DFT results

Formula  Functional  Remark  ΔH_r(T = 298 K) [kJ mol⁻¹]
the gas-phase reaction Al(EtCp) → Al(CH3) + cyclo[C(CH2)CHCHCHCH]  optB88-vdW//PBE0-D3(BJ)  not checked against measurements  232.3